We ran MS0 on the Te_P defect in ordered InP0.4As0.6 (space group C2) (sublattice concentration 1/6) (remark: doubtful: it includes the strain energy of another functional's geometry) and found that its substitution energy is 0.68 eV.
When the Be_Mg defect in chalcopyrite MgSiP2 (space group I-42d) (sublattice concentration 1/10) is calculated with r2SCAN+D3(BJ)-ATM, the substitution energy is 0.97 eV.